DFT results

formula & space group & functional & formation energy per atom [eV atom⁻¹] \\
\hline
ZrMo2N4 & Immm & r2SCAN & -0.83 \\